Ba4Sb2O (I4mm), using the Sr4Sb2O cell parameters
functional: SCAN
computed band-gap energy: 0.53 eV

Ga4Al2PSb5 (P3m1)
functional: DFT-PBEsol
volume per atom: 27.2 Å³/atom